Computed values

amorphous HfO2 with 6.7 OH per nm², H2O adsorbed on a full inhibitor layer of pivalic acid (bound by tBuCOOH + OH* → C5H9O2* + H2O; 3.3 per nm²), 1.19 nm² cell
functional: r²SCAN+rVV10
remark: includes a rearrangement of the surface; one patch of a glass that a learned potential made
Δμ per cell on adsorption (positive for positive end outward): 0.00 e Å
zero-point energy correction to the adsorption energy: 0.10 eV
harmonic entropy change of adsorption, ΔS$_{ads}$(250 °C, 1 bar): -157 J/(mol K)

clean TiN(100), reaction MoOCl4 → MoOCl3* + Cl* at a full inhibitor layer of 3-hexyne (bound by hexyne → C6H9* + ½ H2; 2.8 per nm²), less one molecule per cell,, supercell area of 1.78 nm²
functional: r²SCAN+rVV10
remark: its electronic state is in doubt
d$_{TS}$(Mo–Cl), reacting atoms: 3.44 Å
d$_{TS}$(Cl–Ti), reacting atoms: 2.80 Å

amorphous Si3N4 with 4.3 NH2 and 4.3 NH per nm², reaction N-H* + MoCp2H2 → N-MoH(C5H5)2* + H2 (MoCp2H2 = bis(cyclopentadienyl)dihydridomolybdenum) at a full inhibitor layer of acetic acid (bound by AcOH + NH2* → C2H3O2* + NH3; 4.3 per nm²), less one molecule per cell,, 1.16 nm² cell, gas at 10 Pa
functional: transition-state theory on r²SCAN+rVV10
remark: not checked against measurements; a structure isn't fully relaxed; from a constrained structure, not a true saddle; its edge-sharing tetrahedra may be unusually reactive; one patch of a glass that a learned potential made; the slab has a lower form; with estimated vibrations
log10 of the net rate per site in s⁻¹ at 150 °C, for this reaction in the absence of competing ones: -30.9
log10 of the net rate per site in s⁻¹ at 250 °C, for this reaction in the absence of competing ones: -25.3
log10 of the net rate per site in s⁻¹ at 350 °C, for this reaction in the absence of competing ones: -21.5

amorphous Ta$_2$O$_5$ with 4.7 OH/nm², reaction O-H* + Ru(cymene)(chd) → O-Ru(chd)(cymene·H)* (Ru(cymene)(chd) = (1,3-cyclohexadiene)(p-cymene)ruthenium), cell footprint 1.27 nm², gas pressure set to 10 Pa
functional: transition-state theory on HSE06-D3(BJ)//r²SCAN+rVV10
remark: r2SCAN+rVV10 missed its lab check on sticking probabilities; a lower path may exist; one patch of a glass that a learned potential made; the product can fall back, so it assumes a further step that takes 1 s; the slab has a lower form; with estimated vibrations
log10 of the net rate per site in s⁻¹ at 150 °C, for this reaction in the absence of competing ones: -16.3
log10 of the net rate per site in s⁻¹ at 250 °C, for this reaction in the absence of competing ones: -13.7
log10 of the net rate per site in s⁻¹ at 350 °C, for this reaction in the absence of competing ones: -13.8
log10 of the net rate per site in s⁻¹ at 450 °C, for this reaction in the absence of competing ones: -14.2

OH-terminated a-MoO$_3$ (4.1 OH/nm²) as a model for molybdenum native oxide, reaction [C2H3O2]* + MoO2Cl2 → Cl* + [C2H3O2]MoO2Cl* at a full inhibitor layer of acetic acid (bound by AcOH + OH* → C2H3O2* + H2O; 4.1 per nm²), supercell area of 1.46 nm²
functional: HSE06-D3(BJ)//r²SCAN+rVV10
remark: not checked against measurements; a structure isn't fully relaxed; from a constrained structure, not a true saddle; one patch of a glass that a learned potential made; the reference layer relaxed to a lower form
ΔE$_{TS}$ (vs. separated reactants): 0.24 eV
activation barrier from the adsorbed state: 1.00 eV

bare Cu(111) surface, reaction [C6H12BO2]* + HfCl4 → Cl* + [C6H12BO2]HfCl3* at a full inhibitor layer of pinacolborane (bound by HBpin → BC6H12O2* + ½ H2; 2.7 per nm²), cell footprint 1.48 nm², gas pressure set to 10 Pa
functional: transition-state theory on rev-vdW-DF2//r²SCAN+rVV10
remark: not checked against measurements; from a constrained structure, not a true saddle; the top may be a constrained point on the way into the layer; with estimated vibrations
Arrhenius activation energy of the reaction from the adsorbed state at 250 °C: 1.91 eV
log10(k/s⁻¹) from the adsorbed state at 250 °C: -5.3
log10 of the back-reaction rate constant in s⁻¹ at 250 °C: 3.7
base-10 logarithm of the per-site forward rate in s⁻¹ at 250 °C, assuming no reverse reaction: -15.9

bare W(110), reaction TaCl5 → TaCl4* + Cl* at a full inhibitor layer of aniline (bound by aniline → C6H6N* + ½ H2; 2.7 per nm²), less one molecule per cell,, 1.48 nm² cell, gas at 10 Pa
functional: transition-state theory on optB88-vdW//r²SCAN+rVV10
remark: not checked against measurements; with estimated vibrations
Arrhenius activation energy of the reaction from the adsorbed state at 400 °C: 0.66 eV
log10(k/s⁻¹) from the adsorbed state at 400 °C: 8.3
log10 of the back-reaction rate constant in s⁻¹ at 400 °C: 13.0
base-10 logarithm of the per-site forward rate in s⁻¹ at 400 °C, assuming no reverse reaction: 4.0

bare Mo(110) surface, reaction MoCl5 → MoCl4* + Cl* at a full inhibitor layer of butyltrihydroxysilane (bound by Si(nBu)(OH)3 → SiC4H11O3* + ½ H2; 5.2 per nm²), less one molecule per cell,, supercell area of 1.54 nm²
functional: rev-vdW-DF2//r²SCAN+rVV10
remark: not checked against measurements; the reference layer relaxed to a lower form; the top is only an upper limit; the top may be a constrained point on the way into the layer
ΔE$_{TS}$ (vs. separated reactants): -0.01 eV

bare Ru(0001) surface, H2O adsorbed on a full inhibitor layer of benzenethiol (bound by PhSH → C6H5S* + ½ H2; 1.9 per nm²), supercell area of 1.57 nm²
functional: RPBE//r²SCAN+rVV10
remark: r2SCAN+rVV10 missed its lab check on layers' densities and losses
molecular adsorption energy (negative if bound): -0.04 eV

Si$_{0.5}$Ge$_{0.5}$(100) with Si–Ge dimers each carrying OH on the Si and H on the Ge, the OH alternating sides along the row, reaction Ge-H* + MoO2Cl2 → Ge-MoO2Cl* + HCl, supercell area of 1.22 nm²
functional: optB88-vdW//r²SCAN+rVV10
remark: r2SCAN+rVV10 missed its lab check on barriers; a lower path may exist; one random arrangement of the alloy
ΔE$_{TS}$ (vs. separated reactants): 0.20 eV

Cu$_2$O(100) with 5.6 μ-OH per square nanometre (modelling native copper oxide) carrying the O-MoOCl$_3$* from O-H* + MoOCl$_4$ → O-MoOCl$_3$* + HCl, H2 adsorbed, supercell area of 1.43 nm²
functional: optB88-vdW//r²SCAN+rVV10
remark: not checked against measurements; the precursor's own reaction is doubtful
molecular adsorption energy (negative if bound): -0.12 eV

bare Co(0001) surface, reaction Co(CO)3(NO) → Co(CO)3* + NO*, cell footprint 0.84 nm², gas pressure set to 10 Pa
functional: transition-state theory on optB88-vdW//r²SCAN+rVV10
remark: r2SCAN+rVV10 missed its lab check on sticking probabilities; the product can fall back, so it assumes a further step that takes 1 s; with estimated vibrations
log10 of the net rate per site in s⁻¹ at 150 °C, for this reaction in the absence of competing ones: 0.5
log10 of the net rate per site in s⁻¹ at 250 °C, for this reaction in the absence of competing ones: 0.5
log10 of the net rate per site in s⁻¹ at 350 °C, for this reaction in the absence of competing ones: 0.5
log10 of the net rate per site in s⁻¹ at 450 °C, for this reaction in the absence of competing ones: 0.4

amorphous SiO$_2$ with 4.1 OH/nm², reaction RuCpEt(CO)2 → Ru(C5H5)Et(CO)* + CO (RuCpEt(CO)2 = dicarbonyl(cyclopentadienyl)(ethyl)ruthenium) at a full inhibitor layer of acetic acid (bound by AcOH + OH* → C2H3O2* + H2O; 3.4 per nm²), cell footprint 1.45 nm², gas pressure set to 10 Pa
functional: transition-state theory on rev-vdW-DF2//r²SCAN+rVV10
remark: not checked against measurements; an unconfirmed saddle; one patch of a glass that a learned potential made; the separated products may be too high; the slab has a lower form; with estimated vibrations
log10 of the net rate per site in s⁻¹ at 150 °C, for this reaction in the absence of competing ones: -22.3
log10 of the net rate per site in s⁻¹ at 250 °C, for this reaction in the absence of competing ones: -18.3
log10 of the net rate per site in s⁻¹ at 350 °C, for this reaction in the absence of competing ones: -15.5

amorphous Al2O3 with 7.2 OH per nm², reaction O-H* + MoO2(acac)2 → O-MoO2(acac)* + Hacac (MoO2(acac)2 = bis(acetylacetonato)dioxomolybdenum) at a full inhibitor layer of bis(dimethylamino)dimethylsilane (bound by SiMe2(NMe2)2 + H* → SiC4H12N* + C2H7N; 1.8 per nm²), 1.11 nm² cell
functional: ωB97M-V//r²SCAN+rVV10
remark: not checked against measurements; a higher saddle may lie on the way; an unconfirmed saddle; crowded by its periodic images; one patch of a glass that a learned potential made; the slab has a lower form
activation barrier from the adsorbed state: 0.79 eV

wurtzite CoO(0001) with 5.7 bridging OH per nm² (a model of cobalt's native oxide), HfCl4 adsorbed on a full inhibitor layer of butanethiol (bound by BuSH + OH* → C4H9S* + H2O; 5.7 per nm²), less one molecule per cell,, 1.40 nm² cell
functional: transition-state theory on HSE06-D3(BJ)//r²SCAN+rVV10
remark: not checked against measurements; with estimated vibrations
base-10 logarithm of the rate constant for desorption of the intact molecule in s⁻¹ at 150 °C: 4.7
base-10 logarithm of the rate constant for desorption of the intact molecule in s⁻¹ at 250 °C: 7.2
base-10 logarithm of the rate constant for desorption of the intact molecule in s⁻¹ at 350 °C: 8.9

bare Pt(111) surface, MoO2Cl2 adsorbed on a full inhibitor layer of acetic acid (bound by AcOH → C2H3O2* + ½ H2; 7.2 per nm²), supercell area of 1.67 nm²
functional: rev-vdW-DF2//r²SCAN+rVV10
remark: not checked against measurements
molecular adsorption energy (negative if bound): -0.51 eV

disordered RuO2 layer on Ru(0001), with 3.8 OH per nm² (a model of ruthenium's native oxide), reaction Ru(EtCp)2 → C14H17Ru* + H* (by C-H scission; Ru(EtCp)2 = bis(ethylcyclopentadienyl)ruthenium) at a full inhibitor layer of butylphosphonic acid (bound by BuPO3H2 + OH* → PC4H10O3* + H2O; 3.8 per nm²), 1.57 nm² cell, gas at 10 Pa
functional: transition-state theory on r²SCAN+rVV10
remark: not checked against measurements; one patch of a glass that a learned potential made; with estimated vibrations
lg(A/s⁻¹) for the forward reaction of the adsorbed reactant, T = 250 °C: 13.5
log10(k/s⁻¹) from the adsorbed state at 250 °C: -6.6

W native oxide, modeled as a-WO$_3$ with 4.1 OH/nm², reaction O-[C5H13O2Si]* + MoCl5 → O-MoCl4* + [C5H13O2Si]Cl at a full inhibitor layer of trimethoxy(propyl)silane (bound by Si(nPr)(OMe)3 + H* → SiC5H13O2* + CH4O; 2.0 per nm²), less one molecule per cell,, cell footprint 1.46 nm², gas pressure set to 10 Pa
functional: transition-state theory on optB88-vdW//r²SCAN+rVV10
remark: not checked against measurements; an unconfirmed saddle; one patch of a glass that a learned potential made; the separated products may be too high; with estimated vibrations
log10 of the net rate per site in s⁻¹ at 250 °C, for this reaction in the absence of competing ones: -4.9
log10 of the net rate per site in s⁻¹ at 400 °C, for this reaction in the absence of competing ones: -3.9
log10 of the net rate per site in s⁻¹ at 550 °C, for this reaction in the absence of competing ones: -3.2

amorphous Si$_2$N$_2$O with surface coverages of 1.7 nm⁻² for NH$_2$, 3.4 nm⁻² for OH and 3.4 nm⁻² for NH, reaction O-H* + Hf(NMe2)4 → O-Hf(NMe2)3* + HNMe2 (Hf(NMe2)4 = tetrakis(dimethylamido)hafnium) at a full inhibitor layer of (dimethylamino)trimethylsilane (bound by SiMe3(NMe2) + H* → SiC3H9* + C2H7N; 2.5 per nm²), less one molecule per cell,, supercell area of 1.18 nm²
functional: r²SCAN+rVV10
remark: one patch of a glass that a learned potential made; the slab has a lower form
Bader charge of the reacting O atom at the transition state: -1.52 e
Bader charge of the reacting H atom at the transition state: 0.58 e
Bader charge of the reacting Hf atom at the transition state: 2.45 e
Bader charge of the reacting N atom at the transition state: -1.26 e

pristine C54-TiSi$_2$(001), reaction [C2H5O]* + Hf(NMe2)4 → NMe2* + [C2H5O]Hf(NMe2)3 (Hf(NMe2)4 = tetrakis(dimethylamido)hafnium) at a full inhibitor layer of ethanol (bound by EtOH → C2H5O* + H*; 5.1 per nm²), less one molecule per cell,, supercell area of 1.57 nm²
functional: r²SCAN+rVV10
remark: not checked against measurements; a lower path may exist; from a constrained structure, not a true saddle; the slab has a lower form
ΔE$_{TS}$ (vs. separated reactants): 0.95 eV
activation barrier from the adsorbed state: 1.78 eV

amorphous InGaZnO4 with 6.9 OH per nm², reaction O-H* + Hf(NEtMe)4 → O-Hf(NEtMe)3* + HNEtMe (Hf(NEtMe)4 = tetrakis(ethylmethylamido)hafnium), 2.33 nm² cell
functional: rev-vdW-DF2//r²SCAN+rVV10
remark: r2SCAN+rVV10 missed its lab check on barriers; includes a rearrangement of the surface; one patch of a glass that a learned potential made; other bonds change too; the adsorbed molecule has a nearly broken bond; the slab has a lower form
activation barrier from the adsorbed state: 0.07 eV

hydroxylated monoclinic ZrO2(-111), with 4.5 bridging OH per nm², carrying the product of O-H* + Ru(EtCp)(dmpd) → O-Ru(EtCp)* + Hdmpd, reaction Ru(EtCp)* + H2 → RuH(EtCp)* + H* (with that H on an atom that held the fragment), cell footprint 1.33 nm², gas pressure set to 10 Pa
functional: transition-state theory on r²SCAN+rVV10
remark: not checked against measurements; a barrierless path may exist; includes a rearrangement of the surface; the adsorbed and transition states count from slightly different forms of the surface; the product can fall back, so it assumes a further step that takes 1 s; the reference surface relaxed to a lower form; the surface rearranged as it relaxed; with estimated vibrations
log10 of the net rate per site in s⁻¹ at 150 °C, for this reaction in the absence of competing ones: -2.8
log10 of the net rate per site in s⁻¹ at 250 °C, for this reaction in the absence of competing ones: -4.2
log10 of the net rate per site in s⁻¹ at 350 °C, for this reaction in the absence of competing ones: -5.2
log10 of the net rate per site in s⁻¹ at 450 °C, for this reaction in the absence of competing ones: -5.9